Computed values

NdPtGe (Imm2) | DFT (PBE) | formation energy per atom: -1.06 eV per atom
CaPd₂AuAs (P4/nmm) | DFT (r2SCAN) | formation energy per atom: -0.71 eV per atom
Ca(OH)2 (P-3m1) | r2SCAN+rVV10 | formation energy per atom: -2.05 eV per atom [experiment: formation enthalpy -986.09 kJ/mol, or -2.044 eV/atom (single crystal, 298.15 K, solution calorimetry)]
RbK2TbV2O8 (P-3m1) | r2SCAN+rVV10 | formation energy per atom: -2.84 eV per atom